r2SCAN predicts that a (1 0 0) slab of tetragonal Tl2GaGe3SiBO12 (I-4, tetragonal) has an ionization potential of 6.24 eV. PBEsol gives Cr3Si-type Nb3Sb (wavelength: 633, thickness: 10) a yellowness b* of 2, a chroma C* of 3, a share of sunlight that a flat surface absorbs of 39 %, a transmittance of daylight through a film 10 nm thick of 13 %, a width of the hyperbolic range of photon energy of 0.00 eV and a contrast of the reflectance between polarisations at 633 nm of 0 points. BSE on r2SCAN predicts that rhombohedral NHF6 (R3m, rhombohedral) has a linear dichroism of the N K edge of 13.31 Mb and a depth of the N K edge's first peak under the conduction band by the Bethe-Salpeter equation of 7.3 eV. r2SCAN predicts that cubic Li4RuBe12Al12 (I-43m, cubic) has a spin polarisation of the current, negative for the minority spin of 0.00 %, a lowest plasma frequency of any direction of 4.05 eV, a highest plasma frequency of any direction of 4.05 eV, a resistivity times mean free path of 17.7 10⁻¹⁶ Ω m², a resistivity times mean free path, along the best axis of 17.7 10⁻¹⁶ Ω m² and a resistivity times mean free path, along the worst axis of 17.7 10⁻¹⁶ Ω m².